{"formula": "B₂GeO₆Sr", "sg": "#148", "xc": "r²SCAN", "optical permittivity ε_opt": 3.05, "lowest zone-centre optical mode frequency [cm-1]": 130, "maximum zone-center phonon frequency with LO-TO splitting [cm-1]": 1406}
{"formula": "AlNaS₃Zn", "sg": "#31", "xc": "r²SCAN", "optical permittivity ε_opt": 4.30, "lowest zone-centre optical mode frequency [cm-1]": 49, "maximum zone-center phonon frequency with LO-TO splitting [cm-1]": 523}
{"formula": "Rb4LiSn8TeI3Cl16", "sg": "P1", "xc": "HSEsol", "optical permittivity ε_opt": 3.98}
{"formula": "Bi₂O₉Ti₃", "sg": "#9", "xc": "r2SCANh", "optical permittivity ε_opt": 5.82, "lowest zone-centre optical mode frequency [cm-1]": 45, "maximum zone-center phonon frequency with LO-TO splitting [cm-1]": 1046}
{"formula": "BaLaO₆ScZr", "sg": "#146", "xc": "r²SCAN", "optical permittivity ε_opt": 4.53, "lowest zone-centre optical mode frequency [cm-1]": 75, "maximum zone-center phonon frequency with LO-TO splitting [cm-1]": 740, "average frequency of the IR-active modes [cm-1]": 127}
{"formula": "Cu₂Nb₂O₁₂Ti₃", "sg": "#2", "xc": "HSE", "optical permittivity ε_opt": 4.94, "lowest zone-centre optical mode frequency [cm-1]": 49, "maximum zone-center phonon frequency with LO-TO splitting [cm-1]": 958}
{"formula": "hexagonal O₃W", "sg": "#193", "xc": "r²SCAN", "optical permittivity ε_opt": 5.04, "lowest zone-centre optical mode frequency [cm-1]": -146, "maximum zone-center phonon frequency with LO-TO splitting [cm-1]": 1057, "measured": "O3W (P21/c): electronic permittivity = 5 (300 K)"}
{"formula": "O₃TlY", "sg": "#185", "xc": "r²SCAN", "optical permittivity ε_opt": 4.90, "lowest zone-centre optical mode frequency [cm-1]": 52, "maximum zone-center phonon frequency with LO-TO splitting [cm-1]": 597}